m-hafnium oxide, Na_Hf, total spin moment of 0 μB in the -1 charge state and 1 μB in the -2 charge state | DD-r²SCAN (remark: one charge is never the lowest (negative U); one vibration describes it poorly; such values missed their lab check) | effective mode energy in charge state -1, one-dimensional -1/-2 configuration coordinate: 62 meV | dimensionless Huang–Rhys coupling constant S for the defect relaxing in charge state -2 from its charge -1 geometry: 91 | effective mode energy in charge state -2, one-dimensional -1/-2 configuration coordinate: 52 meV
amorphous InGaZnO4 generated with a cooling rate of 270 K/ps, Zn atom (bonded to 3 O; to 4 O without the defect; 2.00 Å from the defect) at an O vacancy (charge 0; the missing O was bonded to 2 In, 1 Ga and 1 Zn; nearest metals Ga at 1.6 Å, In at 1.9 Å, Zn at 2.0 Å, In at 2.3 Å and In at 3.6 Å) | DFT-r2SCAN (remark: such values missed their lab check; a learned potential made the glass) | ⁶⁷Zn quadrupolar coupling constant C_Q: 37.9 MHz | asymmetry parameter η of the electric field gradient tensor: 0.24
PH3/a-SiO2 with 4.1 surface OH groups per nm², adsorbed as the whole molecule, 0.69 per square nanometre | rev-vdW-DF2//r²SCAN+rVV10 (remark: the same calculation in r2SCAN+rVV10 missed its lab check; one small patch, and a learned potential made the glass; the surface is metastable, as it has a lower form) | ΔE_ads (negative means binding): -0.47 eV
amorphous Ta2O5 with 4.7 OH per nm², carrying the product of O-H* + Ru(dmbd)(CO)3 → O-Ru(CO)3(dmbd·H)*, H2 adsorbed, 1.27 nm² supercell | r²SCAN+rVV10 (remark: one patch of a glass that a learned potential made; the precursor's own reaction is doubtful; the slab has a lower form) | change in the surface-normal dipole moment per cell on adsorption, positive if its positive end is on the vacuum side: -0.01 e Å | zero-point energy correction to the adsorption energy: 0.05 eV | harmonic entropy change of adsorption, ΔS_ads(250 °C, 1 bar): -70 J/(mol K)
amorphous Al2O3/amorphous In3GaZn2O8 heterostructure, added F atom (bonded to 3 In at 2.20 to 2.27 Å; 6.8 Å into the amorphous In3GaZn2O8 from the interface) at an O vacancy with added 2 F (charge 0; 6.6 Å into the amorphous In3GaZn2O8 from the interface) in a stack | HSE06 ΔSCF (remark: atoms' shifts narrowly missed their lab check; one small model of the interface; includes a wider rearrangement of the stack) | ECL(F 1s) − E_VBM(a-In3GaZn2O8) on a binding-energy scale calibrated to one measured line: 682.31 eV
m-HfO2(001) on a-SiO2, Si atom (bonded to 4 O at 1.61 to 1.64 Å; 0.6 Å into the amorphous SiO2 from the interface) in a stack | DFT-HSE06 (remark: one small model of the interface) | ground-state IAO charge of Si: 1.75 e
β-Si3N4(0001) with 6.0 F and 6.0 NH per nm², recoil ejection of H from the surface, PKA: H with 1 H–N bond to the surface, depth from topmost atom: 0.45 Å, E_PKA = 5.455 eV, direction: outward normal, cell: 1.50 nm², temperature: 0 K, one trajectory | r²SCAN molecular dynamics | surface-normal KE of H (t = 1.8 fs): 3.29 eV | surface-normal KE of H (t = 4.46 fs): 1.01 eV | surface-normal KE of H (t = 10.15 fs): 0.26 eV | surface-normal KE of H (t = 16.85 fs): 0.22 eV | surface-normal KE of H (t = 24.91 fs): 0.22 eV | surface-normal KE of H (t = 33.11 fs): 0.22 eV
gaseous SiMe(OMe)⁻, doublet, anion of: methoxo(methyl)silicon | ωB97X-D3(BJ) (remark: more diffuse functions might bind the anion more; the ion is at best metastable) | Hirshfeld charge q(Si): -0.34 e | charge on the methyl ligand from Hirshfeld population analysis: -0.29 e | q_Hirshfeld(OMe): -0.37 e | Hirshfeld Nα − Nβ for the Si atom: 0.79 | methyl Hirshfeld spin population: 0.10 | Hirshfeld spin population on the methoxo ligand: 0.11
gaseous Sr(iPrCp)2 | PBE0-D3(BJ) | d_min(Sr-C), central atom to ligand: 2.768 angstrom | longest Sr–C distance from central atom to ligand: 2.788 angstrom | central Sr atomic charge from intrinsic atomic orbitals: 1.90 e | central-atom Sr charge from Bader charge analysis: 1.52 e
BH2 adsorbed on Mo(110) precovered with 8.0 O per nm², 1.12 nm² cell | optB88-vdW//rev-vdW-DF2 (remark: the same calculation in rev-vdW-DF2 missed its lab check on clean surfaces) | reaction energy of formation from gaseous BH3 and gaseous H2: -1.61 eV | change in adsorption energy relative to the clean surface (positive = weaker binding): 0.70 eV
ionizing collision of an electron with a free MoO(NH2) molecule producing Mo(NH2) + O⁺ + 2e | CCSD(T)//ωB97X-D3(BJ) (remark: not checked against measurements; a large triples correction; a structure keeps a stray imaginary mode) | Eth (thermochemical, 0 K): 20.19 eV
wurtzite aluminum nitride, As_i, q = -1, n_def = 1 × 10²⁰ cm⁻³, no scattering by free carriers | HSE06 (partly with r²SCAN force constants) + T-matrix and Boltzmann transport (remark: the same calculation in r2SCAN missed its lab check on dopants that give free carriers; the defect's scattering is probably a little low; rough, as a distortion around the defect is nearly unstable) | mode-averaged phonon-defect scattering rate at ν = 2 THz: 470 ns⁻¹ | mode-averaged phonon-defect scattering rate at ν = 3 THz: 190 ns⁻¹ | mode-averaged phonon-defect scattering rate at ν = 4 THz: 230 ns⁻¹ | mode-averaged phonon-defect scattering rate at ν = 6 THz: 190 ns⁻¹ | mode-averaged phonon-defect scattering rate at ν = 8 THz: 190 ns⁻¹ | mode-averaged phonon-defect scattering rate at ν = 12 THz: 210 ns⁻¹
gaseous cyclo[CH2CH2CH2CH2CH2CH2CHCH], 10 Pa mixed with 100 Pa of N2 | unimolecular rate theory on ωB97M-V//PBE0-D3(BJ) (remark: this method missed its lab check on main-group rates; faster routes may be missing) | base-10 logarithm of the total one-step unimolecular dissociation rate in s⁻¹ at 100 °C: -26.5 | base-10 logarithm of the total one-step unimolecular dissociation rate in s⁻¹ at 200 °C: -18.2 | base-10 logarithm of the total one-step unimolecular dissociation rate in s⁻¹ at 300 °C: -12.7 | base-10 logarithm of the total one-step unimolecular dissociation rate in s⁻¹ at 400 °C: -8.9 | temperature at which the total single-step unimolecular decomposition rate constant reaches 0.01 s⁻¹: 680 °C
Ir (iridium) (space group Fm-3m, No. 225), relaxed (111)[11-2] shear, constant hydrostatic P = 4 GPa, stress and strain measured from the pressurized state | DFT-r2SCAN | shear component of the Cauchy stress at an imposed shear strain of 1.4%: 3.04 GPa | shear component of the Cauchy stress at an imposed shear strain of 3.5%: 7.43 GPa | shear component of the Cauchy stress at an imposed shear strain of 7%: 13.8 GPa | shear component of the Cauchy stress at an imposed shear strain of 10.5%: 18.6 GPa
Ga2O3 (amorphous), H atom (neighbours Ga at 1.53 Å (which has 3 O); nearest O at 2.71 and 2.72 Å) at an O vacancy holding one H (charge 0; as H on metal; the missing O was bonded to 3 Ga; nearest metals Ga at 1.8 Å, Ga at 2.0 Å, Ga at 2.1 Å, Ga at 3.2 Å and Ga at 3.4 Å) | LAK on r²SCAN geometries (remark: not checked against measurements; a learned potential made the glass; this form is never the stable one in HSE06) | isotropic hyperfine constant A_iso of ¹H: 70.1 MHz | principal value of A(¹H) with the smallest magnitude: 64.6 MHz | middle eigenvalue of the ¹H hyperfine matrix (ordered by magnitude): 65.5 MHz | largest-magnitude principal value of the ¹H hyperfine tensor: 80.2 MHz
Al7 B1 N8 (space group Cm, No. 8), Na_B, ordered phase of the alloy | r²SCAN with HSE06 band edges + a polaron self-interaction correction (remark: the host's gap may be too narrow) | (-/2-) CTL above the VBM: 1.72 eV | (-/2-) CTL below the CBM: 3.37 eV
3C-SiC (space group F-43m), Au on C's site | DFT-HSE06 (remark: a further charge may be stable) | max. stable charge state q: 3 e | lowest stable net charge: 0.00 e
bare anatase TiO2(101), ordered monolayer of the carboxylic acid C12H24O2 (R-COOH → RCOO* + H*, R = undecyl, H* on a surface anion), 3.45 molecules per nm², 2 per cell | rev-vdW-DF2 (remark: this kind of calculation missed its lab check) | film thickness from the topmost atom of the uncoated substrate to the topmost atom of the monolayer, ignoring hydrogen: 10.7 angstrom
Al(N(CH3)2)(iPr-amd) adsorbed on Al/Co-terminated CoAl(110), iPr-amd: N,N'-diisopropylacetamidinate | optB88-vdW//rev-vdW-DF2 (remark: the same calculation in rev-vdW-DF2 missed its lab check) | ΔEf [Al(s), CH4(g), NH3(g), H2(g) reference]: 4.29 eV
gas-phase dissociation HfCl2(NMe2)⁻ → HfCl(NMe2)⁻ + Cl | ωB97M-V//ωB97X-D3(BJ) (remark: not checked against measurements) | energy change on dissociation at 0 K: 5.46 eV
amorphous In-Ga-Zn oxide (In:Ga:Zn = 10:1:1), In atom (neighbours O at 2.06, 2.07, 2.13, 2.16 and 2.26 Å; nearest metal Ga at 2.92 Å; 2.65 Å from the defect) at interstitial H (charge +1; as a hydroxyl; nearest metals In at 2.5 Å, In at 2.7 Å, Ga at 2.7 Å, In at 2.8 Å and In at 2.9 Å) | DFT-r2SCAN (remark: such values missed their lab check, which had only other elements; a learned potential made the glass; includes a lasting rearrangement of the glass) | ¹¹⁵In nuclear quadrupole coupling constant (C_Q): -287 MHz | asymmetry parameter η of the electric field gradient tensor: 0.86
HfO2 (amorphous) contacted on both sides by TiN(001), O atom (bonded to 4 Hf at 2.16 to 2.37 Å; 4.4 Å into the amorphous HfO2 from the electrode's outer plane) in a stack | PBEsol ΔSCF on r²SCAN geometries (remark: atoms' shifts narrowly missed their lab check; one small model of the interface; the stack has a lower, rebuilt form; the shift's zero is unsure by a few tenths of an eV) | ΔBE(O 1s) vs. the mean in amorphous HfO2 at 3–5.5 Å from the metal: 0.37 eV | initial-state term of ΔEB(O 1s) relative to the mean EB at 3–5.5 Å from the metal in the a-HfO2: 0.40 eV | final-state (relaxation) component of the O 1s chemical shift referenced to the mean peak position in amorphous HfO2 at 3 to 5.5 Å from the metal: -0.03 eV
amorphous In-Ga-Zn-O (In:Ga:Zn = 1:3:2), Zn atom (bonded to 4 O; 2.23 Å from the defect) at interstitial H (charge -1; as a hydroxyl; nearest metals Zn at 2.2 Å, Ga at 2.5 Å, Ga at 2.7 Å, In at 2.8 Å and Ga at 3.0 Å) | DFT-r2SCAN (remark: such values missed their lab check; a learned potential made the glass; it may ionize in a larger cell; metals trap two of the electrons, and in HSE06 such forms are almost never as stable as charge +1; includes a lasting rearrangement of the glass) | ⁶⁷Zn quadrupolar coupling constant C_Q: 28.8 MHz | asymmetry parameter η of the electric field gradient tensor: 0.67
amorphous In-Ga-Zn-O (In:Ga:Zn = 2:1:2), Zn atom (neighbours O at 1.91, 1.93 and 1.95 Å; nearest metal Zn at 2.88 Å; 2.29 Å from the defect) at an O vacancy (charge +1; the missing O was bonded to 2 In and 1 Zn; nearest metals In at 2.0 Å, In at 2.1 Å, Zn at 2.3 Å, Zn at 2.9 Å and Ga at 3.6 Å) | DFT-r2SCAN (remark: a learned potential made the glass; it may ionize in a larger cell; this form is never the stable one in HSE06) | atomic s spin population ρs in the PAW sphere: 0.008 electrons | p-projected spin density integrated over the atomic PAW sphere: 0.009 electrons | d-projected spin population within the atomic PAW sphere: 0.008 electrons